DFT results

With MS2, we obtain for cubic Fr2WF6 [#225] an average DOS within approximately ±0.4 eV of the Fermi level of 0.935 states/eV per atom.

With DFT-LDA, we obtain for a neutral vanadium vacancy (6-fold site) in hexagonal V3C2Si [#194] (supercell of 48 atoms) an average DOS within approximately ±0.4 eV of the Fermi level of 0.647 states/eV per atom.

With DFT (PBEsol), we obtain for a neutral copper vacancy in infinite-layer barium cuprate (supercell of 32 atoms) an average DOS within approximately ±0.4 eV of the Fermi level of 0.601 states/eV per atom.

Calculations on a neutral titanium vacancy (15-fold site) in orthorhombic Ti3GeN [#63] (supercell of 30 atoms) with hybrid DFT (HSE06) yield an average DOS within approximately ±0.4 eV of the Fermi level of 0.439 states/eV per atom.